We ran GGA-PBEsol on the band of the bend of OH bonded to Hf (one mode per cell) at the reacting site after the step Hf-O-H* + Ti(OMe)4 → Hf-O-Ti(OMe)3* + MeOH (earlier: HfCl4 binds at O-H and loses Cl as HCl, then H2O replaces the grafted group's Cl with OH, releasing HCl (three times)) on α-cristobalite SiO2(101) with 4.9 single silanols per nm² (1.6 nm² cell) (remark: not checked against measurements; the product may have lower forms; less sure, as it couples to atoms that were held) and found that its IR intensity per cell with the field normal to the surface is 62 km/mol.